Simulation summary

AgGaSeS (space group No. 9); AMSET without the carriers' screening of phonons (r²SCAN's bands fitted to HSE06's, with spin-orbit coupling); n-type carrier mobility at 300 K computed with AMSET 349 cm²/(V s); AMSET power factor at 300 K and optimal electron doping 3.1 μW/(cm K²); AMSET-predicted Seebeck coefficient α at 300 K for 10¹⁹ cm⁻³ electron doping -101 μV K⁻¹; maximum n-type thermoelectric figure of merit at 300 K for an assumed κ_L 0.09; second-best-axis μ_n at 300 K computed with AMSET 339 cm²/(V s); intrinsic electron–polar-phonon scattering rate at 300 K 28.8 per ps
Zn2Si2SbAs3 (space group C2); AMSET without the carriers' screening of phonons (r²SCAN's bands fitted to HSE06's, with spin-orbit coupling); n-type carrier mobility at 300 K computed with AMSET 1754 cm²/(V s); AMSET power factor at 300 K and optimal electron doping 11.9 μW/(cm K²); AMSET-predicted Seebeck coefficient α at 300 K for 10¹⁹ cm⁻³ electron doping -126 μV K⁻¹; maximum n-type thermoelectric figure of merit at 300 K for an assumed κ_L 0.27; second-best-axis μ_n at 300 K computed with AMSET 1925 cm²/(V s); intrinsic electron–polar-phonon scattering rate at 300 K 5.1 per ps
Cd2Sn2AsP3 (space group C2); AMSET without the carriers' screening of phonons (r²SCAN's bands fitted to HSE06's, with spin-orbit coupling); n-type carrier mobility at 300 K computed with AMSET 3559 cm²/(V s); AMSET power factor at 300 K and optimal electron doping 7.4 μW/(cm K²); AMSET-predicted Seebeck coefficient α at 300 K for 10¹⁹ cm⁻³ electron doping -60 μV K⁻¹; maximum n-type thermoelectric figure of merit at 300 K for an assumed κ_L 0.19; second-best-axis μ_n at 300 K computed with AMSET 3570 cm²/(V s); intrinsic electron–polar-phonon scattering rate at 300 K 5.9 per ps
ordered BeTe0.75Se0.25 (space group No. 215), temperature: 300, bands: hse06, carriers: electrons, doping: 19; AMSET without the carriers' screening of phonons (r²SCAN's bands fitted to HSE06's, with spin-orbit coupling); n-type carrier mobility at 300 K computed with AMSET 413 cm²/(V s); second-best-axis μ_n at 300 K computed with AMSET 413 cm²/(V s); POP share of the total electron scattering rate at 300 K (pure crystal) 80 %; intrinsic electron–polar-phonon scattering rate at 300 K 8.1 per ps; electron drift mobility μ computed using AMSET at a carrier density of 10¹⁹ cm⁻³ and 300 K 106 cm²/(V s); n-type electrical conductivity from AMSET at a carrier density of 10¹⁹ cm⁻³ and T = 300 K 169 S/cm
CdGaSbTe (space group No. 160); AMSET without the carriers' screening of phonons (r²SCAN's bands fitted to HSE06's, with spin-orbit coupling); n-type carrier mobility at 300 K computed with AMSET 6337 cm²/(V s); AMSET power factor at 300 K and optimal electron doping 7.3 μW/(cm K²); AMSET-predicted Seebeck coefficient α at 300 K for 10¹⁹ cm⁻³ electron doping -45 μV K⁻¹; maximum n-type thermoelectric figure of merit at 300 K for an assumed κ_L 0.19; second-best-axis μ_n at 300 K computed with AMSET 7915 cm²/(V s); intrinsic electron–polar-phonon scattering rate at 300 K 5.1 per ps
LaSb3S6 (space group No. 11); AMSET without the carriers' screening of phonons (r²SCAN's bands fitted to HSE06's, with spin-orbit coupling); n-type carrier mobility at 300 K computed with AMSET 23 cm²/(V s); AMSET power factor at 300 K and optimal electron doping 2.5 μW/(cm K²); AMSET-predicted Seebeck coefficient α at 300 K for 10¹⁹ cm⁻³ electron doping -242 μV K⁻¹; maximum n-type thermoelectric figure of merit at 300 K for an assumed κ_L 0.07; second-best-axis μ_n at 300 K computed with AMSET 19 cm²/(V s); intrinsic electron–polar-phonon scattering rate at 300 K 145.7 per ps
MgGeAs2 (space group I-42d); AMSET without the carriers' screening of phonons (r²SCAN's bands fitted to HSE06's, with spin-orbit coupling); n-type carrier mobility at 300 K computed with AMSET 2753 cm²/(V s); AMSET power factor at 300 K and optimal electron doping 7.6 μW/(cm K²); AMSET-predicted Seebeck coefficient α at 300 K for 10¹⁹ cm⁻³ electron doping -84 μV K⁻¹; maximum n-type thermoelectric figure of merit at 300 K for an assumed κ_L 0.20; second-best-axis μ_n at 300 K computed with AMSET 2389 cm²/(V s); intrinsic electron–polar-phonon scattering rate at 300 K 4.9 per ps
Ag2HgSiSeS3 (space group No. 8), temperature: 300, carriers: electrons, doping: 19; AMSET, without screening, in r²SCAN with spin-orbit coupling; n-type carrier mobility at 300 K computed with AMSET 117 cm²/(V s); AMSET-predicted Seebeck coefficient α at 300 K for 10¹⁹ cm⁻³ electron doping -113 μV K⁻¹; AMSET power factor at 300 K and optimal electron doping 1.9 μW/(cm K²)
In2TeSe4 (space group C2/m), temperature: 300, bands: hse06, carriers: electrons, doping: 19; AMSET without the carriers' screening of phonons (r²SCAN's bands fitted to HSE06's, with spin-orbit coupling); n-type carrier mobility at 300 K computed with AMSET 65 cm²/(V s); second-best-axis μ_n at 300 K computed with AMSET 44 cm²/(V s); POP share of the total electron scattering rate at 300 K (pure crystal) 98 %; intrinsic electron–polar-phonon scattering rate at 300 K 105.9 per ps; electron drift mobility μ computed using AMSET at a carrier density of 10¹⁹ cm⁻³ and 300 K 52 cm²/(V s); n-type electrical conductivity from AMSET at a carrier density of 10¹⁹ cm⁻³ and T = 300 K 84 S/cm
CuGa3P2Se2 (space group No. 115), temperature: 300, bands: hse06, carriers: electrons, doping: 19; AMSET (r²SCAN's bands fitted to HSE06's, with spin-orbit coupling); n-type carrier mobility at 300 K computed with AMSET 1120 cm²/(V s); second-best-axis μ_n at 300 K computed with AMSET 1165 cm²/(V s); POP share of the total electron scattering rate at 300 K (pure crystal) 93 %; intrinsic electron–polar-phonon scattering rate at 300 K 8.8 per ps; electron drift mobility μ computed using AMSET at a carrier density of 10¹⁹ cm⁻³ and 300 K 538 cm²/(V s); n-type electrical conductivity from AMSET at a carrier density of 10¹⁹ cm⁻³ and T = 300 K 862 S/cm
Ba3CeSe7 (space group No. 44); AMSET without the carriers' screening of phonons (r²SCAN's bands fitted to HSE06's, with spin-orbit coupling); n-type carrier mobility at 300 K computed with AMSET 1 cm²/(V s); AMSET power factor at 300 K and optimal electron doping 0.8 μW/(cm K²); AMSET-predicted Seebeck coefficient α at 300 K for 10¹⁹ cm⁻³ electron doping -479 μV K⁻¹; maximum n-type thermoelectric figure of merit at 300 K for an assumed κ_L 0.02; second-best-axis μ_n at 300 K computed with AMSET 0.0 cm²/(V s); intrinsic electron–polar-phonon scattering rate at 300 K 477.9 per ps
chalcopyrite CuGaSe2, temperature: 300, bands: hse06, carriers: electrons, doping: 19; AMSET without the carriers' screening of phonons (r²SCAN's bands fitted to HSE06's, with spin-orbit coupling); n-type carrier mobility at 300 K computed with AMSET 1222 cm²/(V s); second-best-axis μ_n at 300 K computed with AMSET 1181 cm²/(V s); POP share of the total electron scattering rate at 300 K (pure crystal) 95 %; intrinsic electron–polar-phonon scattering rate at 300 K 11.0 per ps; electron drift mobility μ computed using AMSET at a carrier density of 10¹⁹ cm⁻³ and 300 K 441 cm²/(V s); n-type electrical conductivity from AMSET at a carrier density of 10¹⁹ cm⁻³ and T = 300 K 706 S/cm [lab value: electron mobility = 24 cm²/(V s) (chalcopyrite)]